Task: estimate the hybrid DFT (HSE06) result for Ca3PN (Pm-3m).
Answer: theoretical lowest direct bandgap 1.63 eV